When Ti_Si in beta-silicon nitride (charge -1, spin 1/2, about Cs symmetry, nucleus: Si with 4 N at 1.67 to 1.76 Å, 2.97 Å from the atom with the most spin) is calculated with PBEsol on HSE06 geometries (remark: the isotropic part lacks core polarization), the ²⁹Si isotropic hyperfine coupling constant is -31.7 MHz and the anisotropic ²⁹Si hyperfine constant b (A∥ = a + 2b) is -0.77 MHz. When CsAgCl3 (I4/mmm) (r2SCAN structure) is calculated with r2SCAN (remark: without dispersion, so weakly bound layers or chains may lie too far apart), the specific Sharvin conductance, (001) plane is 0.0596 ×10¹⁵ S/m², the specific Sharvin conductance, (100) plane is 0.127 ×10¹⁵ S/m², the specific Sharvin conductance, (110) plane is 0.121 ×10¹⁵ S/m², the specific Sharvin conductance, (101) plane is 0.117 ×10¹⁵ S/m² and the specific Sharvin conductance, (111) plane is 0.120 ×10¹⁵ S/m². When an ordered substitutional alloy with Sc occupying 1/4 of the Ga sites in gallium nitride (P63mc, No. 186) (B4 parent lattice, cell formula Ga3ScN4, cell symmetry P3m1, total charge 0, complete (0001) planes of Sc, [0001] tensile test under uniaxial stress conditions) is calculated with r2SCAN, the elastic strain energy per atom under a tensile strain of 15% is 204.4 meV atom⁻¹, the elastic strain energy per atom under a tensile strain of 16.2% is 232.2 meV atom⁻¹ and the elastic strain energy per atom under a tensile strain of 17.5% is 259.4 meV atom⁻¹. We ran PBEsol ΔSCF on HSE06 geometries on an In atom (bonded to 5 O at 2.04 to 2.30 Å; 2.8 Å from the defect's centre; 2.4 Å into the amorphous InGa3Zn2O8 from the interface) at an O vacancy with added 2 H (charge +2; 0.9 Å into the amorphous InGa3Zn2O8 from the interface) in a stack of amorphous Al2O3 on amorphous InGa3Zn2O8 (remark: atoms' shifts narrowly missed their lab check; one small model of the interface; includes a wider rearrangement of the stack) and found that its In 3d XPS peak shift toward higher binding energy from the average position inside the amorphous InGa3Zn2O8 before the defect is introduced is 0.34 eV, its initial-state contribution to the In 3d core-level shift relative to the mean line position inside defect-free amorphous InGa3Zn2O8 is 0.32 eV and its In 3d CLS, screening part (ref. mean line inside defect-free a-InGa3Zn2O8) is 0.02 eV. When tetrakis(dimethylamido)hafnium adsorbed on a full inhibitor layer of p-toluidine (bound by toluidine → C7H8N* + ½ H2; 2.0 per nm²) on clean W(110) (in-plane cell area 1.48 nm²) is calculated with r2SCAN+rVV10, the closest-contact distance r_min from adsorbate H to inhibitor H is 2.10 Å, the elevation of the precursor's Hf above the highest non-hydrogen atom of the undisturbed layer is 3.7 Å and the Bader net charge of the adsorbate is 0.00 e. We ran HSE06 at r2SCAN's lattice on O_i in zincite (zinc oxide) (charge 0, C1 but nearly Cs symmetry, local vibrational mode: the 3rd highest of 4, an asymmetric Zn-O-Zn stretch) (remark: its lab check passed, but had no case like this; may lie within the host's longitudinal optical band) and found that its ω_harm is 612 1/cm. We ran LDA on an α-phase In2Se3 monolayer (at -4% biaxial strain, in a form with sixfold metals and the middle anion moved towards a lower metal, on the polar form's lattice) (remark: not checked against measurements) and found that its E − E_polar is -121.71 meV per 5-atom cell. When Hf_i in diamond cubic silicon (charge +1, spin 3/2, about Td symmetry, nucleus: Si with 4 Si at 2.32 to 2.46 Å and 1 Hf at 2.52 Å, 2.52 Å from the atom with the most spin, mean of 4 alike) is calculated with DD-PBE0 on HSE06 geometries (remark: the isotropic part lacks core polarization), the ²⁹Si isotropic hyperfine coupling constant is -10.4 MHz and the anisotropic ²⁹Si hyperfine constant b (A∥ = a + 2b) is -0.62 MHz. When a cubic-derived (Fm-3m) HfO2 (110) film with 7 layers of metal ions and vacuum on both sides (bare surfaces, constrained to its original symmetry) is calculated with r2SCAN+rVV10 (remark: not checked against measurements; keeps its phase only while its symmetry is held), the layer-averaged bond length for cation layer 1 (layer 1 outermost, both faces averaged) is 2.104 Å, the layer-averaged bond length for cation layer 2 (layer 1 outermost, both faces averaged) is 2.180 Å, the layer-averaged bond length for cation layer 3 (layer 1 outermost, both faces averaged) is 2.180 Å and the layer-averaged bond length for cation layer 4 (layer 1 outermost, both faces averaged) is 2.186 Å. When vacancy-compensated antipolar Pbca-Hf0.5Zr0.5O2 (6.25 cation% La, 6.25 cation% Sc, 3.12% of O sites vacant) (σ = 0, single SQS configuration, Hf14Zr14La2Sc2O62) is calculated with r2SCAN (remark: not checked against measurements; the polar phase is strongly distorted), the total energy difference with respect to the polar Pca2_1 polymorph is -4.1 meV per formula unit. We ran HSE06 (relaxed in HSE06) on substitutional N on the O site in amorphous In-Zn-O (In:Zn = 5:1) (site: O, original bonds: O–In 2.06 Å, O–In 2.13 Å, O–In 2.24 Å) (remark: a learned potential made the glass; not checked against measurements, and a related check on crystals missed; one site in one model) and found that its charge-state transition level (0/−) under the CBM is -0.10 eV and its charge-state transition level (0/−) referenced to the VBM is 2.04 eV. When (Sr, Hf)-codoped w-AlN with Sr on 4.17% and Hf on 4.17% of cation sites (σ = 0, single SQS configuration, Al44Sr2Hf2N48) is calculated with r2SCAN+rVV10, the V per cation is 21.73 Å³, the c/a lattice parameter ratio is 1.589 and the average internal parameter u is 0.3841. We ran r2SCAN on oxygen interstitial in melt-quenched amorphous InGaZnO4 (270 K/ps) (peroxide configuration when the defect charge is 0, one O coordinated by two Zn (1.94, 1.98 Å), the other by Zn (1.93 Å) and In (2.15 Å)) (remark: a learned potential made the glass; not checked against measurements, and a related check on crystals missed; a single hole may be bound too weakly; one site in one model) and found that its effective correlation energy U_eff is 0.09 eV. We ran B2GP-PLYP-D3(BJ)//ωB97X-D3(BJ) on the gas-phase dissociative electron attachment e⁻ + Ta(O)Me2 → Ta(O)Me⁻ + CH3 (remark: not checked against measurements) and found that its E_th (thermochemical, 0 K) is 2.14 eV. When IrCl on the (111) surface of iridium precovered with 7.8 CO species per nm² (slab cell with a surface area of 1.03 nm²) is calculated with RPBE//rev-vdW-DF2 (remark: the same calculation in rev-vdW-DF2 missed its lab check on clean surfaces; the layer rearranges into a higher form than its reference, and a lower one may exist), the formation energy E_f with respect to solid iridium and gaseous HCl and H2 is 1.18 eV and the change in E_ads with respect to the pristine surface (positive = less strongly bound) is 1.07 eV. When Sb_Te in trigonal tellurium (P3121, No. 152) is calculated with HSE06 (remark: this method missed its lab check), the max. stable charge state q is 0.00 e and the lowest stable charge state q is -1 e. We ran PBEsol ΔSCF on r2SCAN+rVV10 geometries on an F atom (in C4F4; bonded to C; F-C 1.30 Å) of reacted hexafluorobutadiene (split into C4F4 (on O and Zr) and 2 × F (on Zr)) on bare monoclinic ZrO2(-111) (coverage 0.75 per nm²) (remark: its lab check passed, but had no case like this; other products may be lower) and found that its F 1s binding energy (referenced to the vacuum level of the adsorbate-free surface, calibrated to one measured line) is 693.25 eV. When wurtzite-type AlN doped with zinc on 8.33% of the cation sites and oxygen on 8.33% of the anion sites (σ = 0, single SQS configuration, Al44Zn4N44O4) is calculated with LDA, the clamped static relative permittivity perpendicular to the c axis is 8.22 and the clamped static relative permittivity along the c axis is 9.65. When a Si atom (bonded to 4 F, and to O of the surface) of intact adsorbed SiF4 on amorphous Al2O3 with 7.2 F atoms/nm² (adsorbate coverage of 0.90 per nm²) is calculated with r2SCAN ΔSCF on r2SCAN+rVV10 geometries (remark: not checked against measurements; one small patch, and a learned potential made the glass; the surface is metastable, as it has a lower form; at best metastable, as a reacted form is lower; a bond of the surface opens), the ΔBE(Si 2p3/2) vs. gas-phase SiF4 (reference Si bonded to 4 F) is -0.73 eV, the initial-state contribution to the silicon 2p3/2 chemical shift from silicon with 4 bonded fluorine neighbours in SiF4 vapour is 0.88 eV and the final-state effect on the Si 2p3/2 core-electron binding energy shift from Si bonded to 4 F in gaseous SiF4 is -1.61 eV. We ran ωB97M-V//ωB97X-D3(BJ) on the reactant complex of the gas-phase protolysis AlF3 + HI → AlF2I + HF (singlet) (remark: not checked against measurements) and found that its ΔH(298 K) relative to separated reactants is -41.9 kJ mol⁻¹. When (Zn, Hf)-codoped w-Al0.67Sc0.33N with Zn on 4.17% and Hf on 4.17% of cation sites (zero pressure, one Al28Sc16Hf2Zn2N48 SQS, single-domain state) is calculated with r2SCAN+rVV10, the clamped-ion term e33^(0) is -0.53 C m⁻², the relaxed-ion minus clamped-ion piezoelectric constant e33 is 3.24 C m⁻² and the C33 at fixed internal atomic coordinates is 354 GPa. When gaseous Sn(iPr) (name: isopropyltin) is calculated with ωB97M-V//ωB97X-D3(BJ), the E(cation//cation) − E(cation//neutral) is -0.07 eV and the energy of the relaxed anion relative to the anion at the neutral geometry is -0.09 eV. We ran LAK on r2SCAN geometries on a Zn atom (bonded to 4 O at 1.89 to 2.17 Å) in In-Ga-Zn oxide (amorphous, 3:1:1 metal atomic ratio) (undefected host, quenched structure no. 3) (remark: such values missed their lab check; a learned potential made the glass) and found that its ⁶⁷Zn quadrupolar coupling constant C_Q is 33.1 MHz. When the reaction C2H2(g) → C2H2* (addition to dangling bonds; one C atom bonds to the bare site) at a bare C atom at a step's edge on otherwise H-terminated 4H-SiC(0001) with bilayer steps (neighbouring C site occupied by H, cell area 2.62 nm²) is calculated with ωB97M-V//r2SCAN+rVV10 (remark: not checked against measurements), the precursor-state adsorption energy before reaction (negative = bound) is -0.24 eV and the product energy referenced to the separated reactants is -0.89 eV. When ferroelectric t-KNbO3(001) (P4mm) between (001)-oriented rhodium plates with no voltage across them (17 cation planes thick, ending in NbO2, fcc Rh strained to fit the film, abrupt single-domain model) is calculated with r2SCAN+rVV10 (remark: the same calculation in HSE06 missed its lab check; sensitive to the k-mesh; carriers spilled into the film in r2SCAN+rVV10, so barriers and fields reflect a pinned band edge, not the interface), the φ_Bn at the interface where P points from the electrode into the film is 0.15 eV, the n-type Schottky barrier with polarisation pointing towards the interface is -0.51 eV, the φ_Bp at the interface where P points from the electrode into the film is 1.83 eV and the Schottky barrier for holes Φ_Bp (P toward the contact) is 2.49 eV. When an In atom (bonded to 5 O at 2.09 to 2.17 Å) (the lower in coupling of 2 such) in am-In2O3 (undefected host, quenched structure no. 3) is calculated with r2SCAN (remark: such values missed their lab check, which had only other elements; a learned potential made the glass), the ¹¹⁵In NMR quadrupolar coupling parameter C_Q is 122 MHz and the quadrupolar asymmetry parameter η_Q is 0.57. When the reaction Si-O + HF → Si-F + H-O of one molecule with one Si-O bond in SiO2 (amorphous, densified) (for one representative 1.62 Å Si–O bond, attacked Si coordinated by 4 O, leaving O by 2 Si, Si–O–Si angle 139°) is calculated with rev-vdW-DF2 on r2SCAN+rVV10 geometries (remark: barely checked against measurements; the glass is a bond-switching model; probably about 0.2 eV too low, to judge by coupled cluster on molecules; the attacked bond doesn't fully break), the relative TS energy ΔE_TS (w.r.t. the gas-phase reactant and guest-free glass) is 1.13 eV and the barrier to reaction from the molecule's energetically most favourable state beside the bond is 1.06 eV. We ran r2SCAN+rVV10 on w-AlN:Y with Y at 8.33% of cation sites, filling adjacent (0001) cation layers successively (Al44Y4N48 supercell, cell relaxed to zero stress, no domain walls) (remark: not checked against measurements) and found that its piezoelectric coefficient e33 is 1.55 C m⁻², its piezoelectric coefficient e31 is -0.57 C m⁻², its piezoelectric coefficient e15 is -0.41 C m⁻² and its effective thin-film piezoelectric coefficient e31,f is -1.11 C m⁻². We ran r2SCAN on Mn on Al's site in CuAl2 (I4/mcm) and found that its Mn Bader charge is 0.30 e, its μ(Mn) is 3.77 μ_B, its Ω_rel is -1.0 Å³, its d_min(Mn-Cu) is 2.63 Å and its d_min(Mn-Al) is 2.66 Å. When Sc-doped polar orthorhombic HfO2 (Pca2₁) with Sc on 6.25% of cation sites and charge-compensating vacancies on 1.56% of O sites (film orientation (001), biaxial strain -3%, alloy model: one Hf30Sc2O63 SQS, domain state: single, tensor axes: 1 = long axis, 3 = P direction from the fluorite reference) is calculated with r2SCAN (remark: not checked against measurements), the effective thin-film piezoelectric coefficient d33,f (substrate-clamped, along the surface normal) is -0.45 pm/V. We ran harmonic transition-state theory on RPBE//rev-vdW-DF2 on the reaction CO* → C* + O* on Si-terminated tetragonal MoSi2(112) (remark: the surface itself rearranges) and found that its log10 k_f(200 °C) in s⁻¹ is 1.6, its log10 k_f(300 °C) in s⁻¹ is 3.4, its log10 k_f(400 °C) in s⁻¹ is 4.6, its log10 of the reverse rate constant in s⁻¹ at 300 °C, per site at unit coverages is 1.9 and its base-10 logarithm of the reactive sticking coefficient at 300 °C is -10.3. When Rh(C2H4)2(acac) adsorbed on Rh(111) precovered with 15.9 Si per nm² (1.57 nm² cell, acac: acetylacetonate) is calculated with RPBE//rev-vdW-DF2 (remark: the same calculation in rev-vdW-DF2 missed its lab check on clean surfaces), the energy of adsorption (negative = exothermic) is 0.50 eV.